DFT results

tetragonal (P42/nmc) Hf0.5Zr0.5O2 with Ca on 3.12% of the cation sites and compensating vacancies on 1.56% of the O sites, clamped to the polar phase's (111) plane at -1% biaxial strain, in its own lowest orientation, one quasi-random Zr16Hf15CaO63 cell | r2SCAN+rVV10 (remark: the tetragonal cell is distorted, and is tetragonal only on average) | effective number of nearest neighbors of Ca 6.5 | average bond length of Ca 2.324 Å | effective number of nearest neighbors of Hf 6.6 | average bond length of Hf 2.126 Å | effective number of nearest neighbors of Zr 6.7 | average bond length of Zr 2.150 Å